Within r2SCAN, tetragonal Ag2MgGeTe4 (I-4, no. 82) (temperature: 900, carriers: electrons, doping: 19) is found to have an electron mobility μ_e at 900 K along the second-highest-mobility axis (AMSET) of 36 cm²/(V s), a polar optical phonon (POP) fraction of intrinsic electron scattering at 900 K of 83 %, a 1/τ_POP (electrons, pure crystal, 900 K) of 83.1 per ps, an AMSET carrier mobility at an n-type doping level of 10¹⁹ cm⁻³ and T = 900 K of 27 cm²/(V s), an n-type electrical conductivity from AMSET at a carrier density of 10¹⁹ cm⁻³ and T = 900 K of 44 S/cm and a maximum n-type power factor along the best axis at 900 K (AMSET) of 13.0 μW/(cm K²).